Calculated properties

Compound	Symmetry	System	Theory	Mean density of states in a window of roughly ±0.2 eV centred on E_F [states/eV per atom]
Pd₄SiGe	P6̄m2	at a pressure of 6 GPa	PBEsol	0.458